Formula & Symmetry & System & Method & Remark & Defect formation enthalpy ΔH_f [eV] \\
\hline
BaZnO2 & Cmcm & neutral Li interstitial, 32-atom cell, from the pure elements & r²SCAN+D3(BJ)-ATM & - & 1.72 \\
Pt2SnS2Se4 & P3m1 & neutral sulfur-on-platinum antisite (SPt) (next to 6 Se), 36-site supercell, all Δμ = 0 relative to the elemental phases & TM & doubtful: it includes the strain energy of another functional's geometry & 2.01 \\
Pt2ZrS2Te4 & P3m1 & neutral tellurium-on-zirconium antisite (TeZr), 36-site supercell, all Δμ = 0 relative to the elemental phases & rev-vdW-DF2 & - & 3.78 \\
AuPd2La5 & I4/mcm & neutral vacant palladium site (VPd), 32-site supercell, all Δμ = 0 relative to the elemental phases & MS-B86bl & doubtful: it includes the strain energy of another functional's geometry & 2.22 \\
BiRb2CsF6 & R3 & neutral vacant fluorine site (VF) (site 1 of 2), 40-site supercell, all Δμ = 0 relative to the elemental phases & r2SCAN meta-GGA & doubtful: it includes the strain energy of another functional's geometry & 5.26 \\
Al2GaIn4N7 & Cm & neutral gallium-on-indium antisite (GaIn) (site 3 of 4), 28-site supercell, all Δμ = 0 relative to the elemental phases & DFT (PBEsol) & - & -1.10 \\
AgLaCaSi3 & Fmmm & neutral silicon self-interstitial (Si_i), 24-site supercell, all Δμ = 0 relative to the elemental phases & r2SCAN meta-GGA & - & 2.20 \\
Pb2SeTe & Pmmn & neutral Te-on-Se antisite, 32-atom cell, from the pure elements & r2SCAN meta-GGA & - & 0.40 \\
BiIrSc2O8 & Cmmm & neutral vacant oxygen site (VO) (next to 1 Bi, 1 Ir and 1 Sc), 24-site supercell, all Δμ = 0 relative to the elemental phases & HSE06 hybrid DFT & not the ground state; doubtful: it includes the strain energy of another functional's geometry & 2.58 \\
AlZr4N3 & P6_3/mmc & neutral aluminum-on-nitrogen antisite (AlN) (site 2 of 2), 48-site supercell, all Δμ = 0 relative to the elemental phases & N12 & doubtful: it includes the strain energy of another functional's geometry & 6.16 \\
Co8Ge5Si3 & R3 & neutral Si-on-Ge antisite (site 3 of 3), 32-atom cell, from the pure elements & r²SCAN+rVV10 & - & -0.86 \\
Ga2In4P5As & Cm & neutral vacant phosphorus site (VP) (site 3 of 5), 36-site supercell, all Δμ = 0 relative to the elemental phases & r²SCAN+D3(BJ) & doubtful: it includes the strain energy of another functional's geometry & 2.68 \\